## ordered Ba1.5Sr0.5ZnWO6 (R3m, rhombohedral)
r²SCAN results
ω_LO,max: 828 cm-1

## SrTeSe2 (Pm, monoclinic)
r²SCAN and r²SCAN+rVV10 results
ω_LO,max: 204 cm-1

## Ti2FeNiSb2 (R3m, rhombohedral)
r²SCAN results
ω_LO,max: 338 cm-1

## Gd4B4O11F2 (C2/c)
r²SCAN and HSE06 results
ω_LO,max: 1402 cm-1